Calculated properties

r²SCAN predicts that I-Cu$_2$MoS$_4$ has a r2SCAN gap without the coupling of 1.23 eV.